AgGaSeTe (Cm), -2.4% uniaxial strain along [001]
functional: r2SCAN+rVV10
DOS near EF (about ±0.2 eV): 0.354 states/eV per atom
average band velocity magnitude at EF: 6.758 10⁵ m/s

Mo (Im-3m), -0.75% biaxial strain in the (001) plane
functional: DFT-PBE
DOS near EF (about ±0.2 eV): 0.623 states/eV per atom
average band velocity magnitude at EF: 7.931 10⁵ m/s
strain-induced change in total energy: 3.295 meV/atom
mean in-plane stress σ∥ (positive = tensile): -4.149 GPa